Computed values

Crystal	Symmetry	Method	Theoretical VBM–CBM gap [eV]
K2Na2MgZn3P4	Fmm2	AM05	0.90